Simulation summary

1. HfZrBi [I4mm]: r²SCAN states at the Fermi level 0.59 per eV per atom
2. Mg5In2Ga [I4/mmm]: r²SCAN volume 21.5 Å³/atom
3. Nd3BeCrS7 [P6_3]: r2SCAN shifted to the HSE06 gap refractive index at 589 nm (across c) 2.88, refractive index at 589 nm (along c) 2.99
4. K2CeAcSe4 [P2/m]: r2SCAN+rVV10 electrons per atom (filled shells, Ac 5f) 0.4, band centre from the valence band top (filled shells, Ac 5f) -2.24 eV, electrons per atom (filled shells, Se 4p) 4.8, band centre from the valence band top (filled shells, Se 4p) -2.46 eV